crystal; symmetry; system; theory; remark; electron effective mass [m_e]
AcZnPO; P4/nmm; -; PBEsol+U; -; 0.24
Mg2AgGaS4; I-42m; -; LDA; -; 0.21
HgSe; Pnma; free-standing 2D crystal, thickness 1 layer; rev-vdW-DF2; -; 0.36
HgZn2SSe2; I-4m2; -; PBEsol; -; 0.05
PoGa2Se4; I4/m; -; r2SCAN; -; 0.27
Zn4SSePoTe; I-4; -; LDA; -; 0.06
K2PbW2O8; R-3m; -; r2SCAN; -; 1.59
SiBiTe3; P-31m; -; rev-vdW-DF2; doubtful; 0.19
CsLiAg2Br4; I222; -; BLYP; -; 0.54
Pb3Hg3SeTe2S3; Cm; -; r2SCAN; -; 0.19
Cs2Mg2Zn6As5P; Fmm2; -; HSE06; -; 0.23
RbSrCl2Br; P4/mbm; -; PBEsol+D3(BJ); -; 0.40
Ca6SO2Cl6; P-31m; -; HSE06+D3; -; 0.82
Fr2NaFeCl6; Fm-3m; -; optPBE-vdW; -; 3.60
Sn4GeS4Se6; Cm; free-standing 2D crystal, thickness 1 layer; LDA; -; 0.33
orthorhombic perovskite CdHfO3; -; -; r2SCAN; -; 0.34
Li3CuCl4; R3m; -; r²SCAN+D3(BJ); -; 0.46
WMo4S10; Cm; sheet, 2 layers; HSE06+D3(BJ); -; 0.37
Ba2Sc2O2Te3; C2/m; -; PBEsol; -; 0.48
Re2SeTe3; P-1; -; r²SCAN+rVV10; -; 1.19
Na4AgI5; R-3m; -; LDA; -; 0.27
LaLu3W6O24; P1; -; r2SCAN; -; 3.03
In3Al2P3Sb2; Cm; -; r2SCAN; -; 0.10
Ga3AlAs4; Fmm2; -; HSE06; -; 0.08